Simulation summary

When Sc3CoGa3Ge2 (P-62m) is calculated with r2SCAN+rVV10, the V/N is 16 Å^3/atom.

When RbNaRhF6 (P312) is calculated with vdW-DF2, the V/N is 19 Å^3/atom.

When GePb8C3 (P3m1) is calculated with mBEEF, the V/N is 27 Å^3/atom.

We ran PBEsol on CoPt4Cu3 (P3m1) and found that its V/N is 13 Å^3/atom.